We ran r2SCAN meta-GGA on Ag<sub>2</sub>AlGaO<sub>4</sub> in Pmma, no. 51 and found that its formation energy is -1.80 eV/atom.
We ran r2SCAN meta-GGA on Ag<sub>2</sub>CdGeTe<sub>4</sub> in I-4, no. 82 and found that its lowest optical phonon at the zone centre (negative if imaginary) is 24.44 cm⁻¹, its mean lattice thermal conductivity at 300 K is 1.244 W/(m K), its lattice thermal conductivity across the c axis at 300 K is 1.247 W/(m K), its lattice thermal conductivity along the c axis at 300 K is 1.239 W/(m K) and its mean lattice thermal conductivity at 300 K with a single isotope of each element is 1.251 W/(m K).
When MoPt<sub>4</sub> in I4/m, no. 87 ((001)-plane biaxial strain: +0.5%) is calculated with HSE06 hybrid DFT, the lowest optical phonon at the zone centre (negative if imaginary) is 112.9 cm⁻¹.
We ran PET-OMat-S (machine-learned potential) on ordered FeSi<sub>0.25</sub>Ge<sub>0.75</sub> in Im-3m, no. 229 and found that its formation energy is -0.08 eV/atom.